{"compound": "ZnCoO3", "space_group": "C2/c, monoclinic", "method": "r²SCAN+U shifted to the HSE06 gap", "refractive index at 589 nm in a direction 38° from the a axis": 2.90, "RI at 589 nm (31° from the c axis)": 3.27, "refractive index nb at 589 nm": 3.34}
{"compound": "plutonium tetrachloride", "space_group": "P2/c, monoclinic", "method": "r²SCAN+rVV10 shifted to the HSE06 gap", "refractive index at 589 nm in a direction 9° from the a axis": 1.89, "refractive index nb at 589 nm": 2.05, "refractive index at 589 nm for light polarized nearly perpendicular to the ab plane": 2.13}
{"compound": "RbPbSb", "space_group": "P6_3mc, hexagonal", "method": "r²SCAN shifted to the HSE06 gap with spin–orbit coupling", "ordinary refractive index at 589 nm": 4.00, "n (E ∥ c, λ = 589 nm)": 2.85}
{"compound": "LiTlTc2O8", "space_group": "C2/m, monoclinic", "method": "r²SCAN shifted to the HSE06 gap", "refractive index at 589 nm in a direction 13° from the a axis": 2.08, "RI at 589 nm (19° from the c axis)": 2.13, "refractive index nb at 589 nm": 2.16}